First-principles data

## AuCa$_{3}$(100) (space group Pnma, No. 62), top layer 2 Ca, then Au
r2SCAN results
surface formation energy: 0.63 J m-2

## LiNSr(001) (space group P4$_{2}$/mmc, No. 131), top layer half a plane of LiN, then Sr, from the bulk band edges
r2SCAN results
electron affinity: 1.49 eV

## Ba$_{2}$O$_{6}$TeZn(0001) (space group R$\bar{3}$m, No. 166), top layer half a plane of Zn, then Ba, from the bulk band edges
r2SCAN results
electron affinity: 2.14 eV

## hexagonal gadolinium(III) oxide(01$\bar{1}$1), top layer O, then Gd, from the bulk band edges
HSE06 results
ionization energy: 6.24 eV

## GePdS$_{2}$Se (space group C2/m, No. 12), S-site F (F$_{\mathrm{S}}$), Wyckoff 4i, at 0.13 0 0.96 in direct coordinates
r²SCAN+rVV10 with HSE06 band edges results
emission linewidth at room temperature for hole capture by the 0 charge state: 0.42 eV

## SrZnPF (space group P4/nmm), F on P's site
r²SCAN with HSE06 band edges results
remark: further charges may be stable
zero-phonon line energy E$_{ZPL}$ for capture of an electron by the defect with charge +2: 1.21 eV
Franck–Condon relaxation energy on electron trapping by the +2 charge state: 0.66 eV
average phonon energy for electron capture in charge state +2: 20 meV
S (Huang–Rhys, lower bound) for e⁻ capture at q = +2: 33.2
classical electron capture barrier ΔE$_{b}$ (initial charge +2): 0.12 eV
luminescence band maximum for radiative capture of an electron by the defect with charge +2: 0.55 eV

## 4H-carborundum, Si-site Cr (Cr$_{\mathrm{Si}}$), Wyckoff site 2b, x = 1/3, y = 2/3, z = 0.25
r²SCAN with HSE06 band edges results
zero-phonon line energy E$_{ZPL}$ for capture of an electron by the defect with charge +1: 2.64 eV
Franck–Condon relaxation energy on electron trapping by the +1 charge state: 0.34 eV
average phonon energy for electron capture in charge state +1: 95 meV
S (Huang–Rhys, lower bound) for e⁻ capture at q = +1: 3.5
classical electron capture barrier ΔE$_{b}$ (initial charge +1): 3.92 eV
luminescence band maximum for radiative capture of an electron by the defect with charge +1: 2.30 eV

## orthorhombic SrSnO3 (space group Pnma), La on Sr's site
HSE06 results
remark: further charges may be stable
transition level ε(+1/0) measured from the VBM: 3.51 eV
transition level ε(+1/0) measured down from the CBM: 0.02 eV

## Si$_{3}$Y(101) (space group I4/mmm, No. 139), top layer 2 Si, then Si
r2SCAN results
scalar surface stress ½ Tr f (positive if tensile): 1.8 N/m

## carbon (space group Fd$\bar{3}$m, No. 227), Be-vacancy complex (Be$_{\mathrm{C}}$–V$_{\mathrm{C}}$)
r2SCAN results
remark: Be_C–v_C(-3) may not be converged
transition level ε(-2/-3) measured from the VBM: 4.35 eV

## molybdenum hemicarbide(0001) (space group P$\bar{3}$1m, No. 162), top layer half a plane of C, then 3 Mo
r2SCAN results
vertical relaxation of surface carbon (negative towards the centre of the slab): -0.22 Å

## Cd2Sn2SbP3 (space group C2), O on P's site, site 2b at 0 0.77 0.5
r²SCAN+rVV10 with HSE06 band edges results
remark: further charges may be stable
zero-phonon line energy E$_{ZPL}$ for capture of an electron by the defect with charge 0: 0.42 eV
Franck–Condon relaxation energy on electron trapping by the 0 charge state: 0.42 eV
average phonon energy for electron capture in charge state 0: 18 meV
classical electron capture barrier ΔE$_{b}$ (initial charge 0): 0.00 eV

## chromium difluoride dioxide (space group P2$_{1}$/c, No. 14)
r²SCAN+rVV10 results
nearest-neighbour bond length d(Cr–O): 1.55 Å
nearest-neighbour bond length d(Cr–F): 1.77 Å

## Chevrel-phase KMo$_{6}$S$_{8}$(10$\bar{1}$1), top layer half a plane of K, then S
r2SCAN results
vacuum work function: 4.11 eV

## Ag$_{3}$Cu$_{3}$P$_{2}$S$_{8}$ (space group P1, No. 1), S-site As (As$_{\mathrm{S}}$), Wyckoff 1a (0.86, 0.82, 0.28), at the chemical potential limit that most favors the defect
r²SCAN with HSE06 band edges results
remark: further charges may be stable
E$_{form}$ (E$_{F}$ at midgap): 0.89 eV

## zincite (zinc(II) oxide), O-site S adjacent to Zn-site Sn (S$_{\mathrm{O}}$–Sn$_{\mathrm{Zn}}$)
HSE06 results
metastable transition level ε(+1/0) measured from the VBM: 2.40 eV
metastable transition level ε(+1/0) measured down from the CBM: 0.13 eV

## Ca2RhAl3 (space group P63/mmc), (0001) surface, ending in half a plane of Rh over Ca
r2SCAN results
scalar surface stress ½ Tr f (positive if tensile): 1.0 N/m

## ordered Hf$_{0.5}$Zr$_{0.5}$O$_{2}$ (space group Pc, No. 7), Hf-site Al adjacent to Hf-site Mg (Al$_{\mathrm{Hf}}$–Mg$_{\mathrm{Hf}}$), ordered alloy structure
HSE06 results
remark: the host may rearrange around Al_Hf–Mg_Hf(0)
μ$_{spin}$(q = 0): 1 Bohr magnetons

## Ca$_{2}$O$_{3}$V (space group P$\bar{3}$m1, No. 164)
r²SCAN+U results
formation energy per atom: -2.90 eV per atom

## Cr2SiO4 (space group Fddd), (001) surface, ending in 2 O over Cr2Si
r²SCAN+U results
surface formation energy: 1.06 J m-2

## C14 Laves phase Cu$_{3}$Mg$_{2}$Si, Sn in dilute solid solution
r2SCAN results
remark: it replaces Si; with a chemical potential of -0.85 eV for the replaced atom
heat of solution with respect to the pure elemental solute: -0.08 eV

## Mo(Se$_{1-x}$Te$_{x}$)$_{2}$ (x = 0.1165) (space group P6$_{3}$/mmc, No. 194), random-alloy phase
HSE06 results
band gap from the valence band maximum to the conduction band edge at K: 1.55 eV

## sapphire (aluminium oxide), O-site N adjacent to Al-site Zn (N$_{\mathrm{O}}$–Zn$_{\mathrm{Al}}$)
PBE0 results
transition level ε(+2/0) measured from the VBM: 2.04 eV
transition level ε(0/-1) measured from the VBM: 2.43 eV
transition level ε(-1/-2) measured from the VBM: 4.16 eV

## 2H-silver indium oxide(21$\bar{3}$0), top layer AgO$_{2}$, then 2 In, from the bulk band edges
r2SCAN results
ionization energy: 5.34 eV

## caesium chloride, Cl diffusion via vacancies, CsCl-type, q = +1
r2SCAN results
remark: not checked against measurements
E$_{m}$ (shortest jump, 4.14 Å): 0.37 eV

## As$_{2}$Ba$_{2}$Ge (space group P2$_{1}$/c, No. 14), vacancy on the As sublattice (V$_{\mathrm{As}}$), reduced coordinates (0.24, 0.1, 0.67), position 4e
HSE06 results
transition level ε(+1/0) measured from the VBM: 0.61 eV
transition level ε(+1/0) measured down from the CBM: 0.30 eV
transition level ε(0/-1) measured from the VBM: 0.64 eV
transition level ε(0/-1) measured down from the CBM: 0.27 eV

## orthorhombic silicon(IV) selenide, neutral vacancy on the Si sublattice (V$_{\mathrm{Si}}$), Si-rich regime
r²SCAN+rVV10 results
formation energy E$_{f}$: 3.62 eV

## beta-beryllia, Be-site Ga (Ga$_{\mathrm{Be}}$)
HSE06 results
transition level ε(+1/-1) measured from the VBM: 6.57 eV
transition level ε(+1/-1) measured down from the CBM: 2.57 eV
transition level ε(-1/-3) measured from the VBM: 8.26 eV
transition level ε(-1/-3) measured down from the CBM: 0.88 eV

## Ba$_{4}$Mo$_{3}$O$_{10}$(103) (space group I4/mmm, No. 139), top layer O, then MoO, O, BaO, MoO and O and, on the other side, top layer Ba, then O, O, MoO and Ba
r2SCAN results
mean surface energy γ: 1.34 J m-2
average tensile surface stress (τ$_{11}$ + τ$_{22}$)/2: 0.5 N/m

## ordered Sr$_{0.5}$Ca$_{0.5}$F$_{2}$ (space group R$\bar{3}$m, No. 166), H interstitial (H$_{\mathrm{i}}$)
DD-RSH-CAM results
transition level ε(+1/-1) measured from the VBM: 8.88 eV
transition level ε(+1/-1) measured down from the CBM: 4.09 eV

## MnTiS4 (space group P2/m)
HSE06 results
theoretical E$_{g}$ (monolayer): 0.65 eV

## thulia(201) (space group Ia$\bar{3}$, No. 206), top layer O (out of TmO$_{2}$), then Tm, TmO (out of TmO$_{2}$) and 2 O
r2SCAN results
surface formation energy: 2.13 J m-2